Calculated properties

formula, symmetry, system, functional, remark, static dielectric constant ε0
rhombohedral Na2LiAg3C6, "R32, no. 155", -, PBEsol, -, 5.4
rhombohedral ZnIn2SnO6, "R-3, no. 148", -, PBEsol, doubtful, 14.0
rhombohedral CdBe3SeTe3, "R3m, no. 160", under 2 GPa pressure, PBEsol, -, 9.1
TaSbO5, P4/nmm, -, PBEsol, -, 31.3
monoclinic K3RbGe2As4, "Cm, no. 8", -2% uniaxial strain parallel to [100], PBEsol, doubtful, 12.5
monoclinic SnPbGeTe3, "Cc, no. 9", -, r²SCAN, doubtful, 64.8
rhombohedral Sn4S7Se, "R3m, no. 160", -, PBEsol, doubtful, 14.2
monoclinic CaPtAs2O8, "C2/m, no. 12", (001) plane strained biaxially by +1%, PBEsol, -, 12.7